Computed values

CoN (F-43m)
functional: LDA
ΔEf: -0.21 eV/atom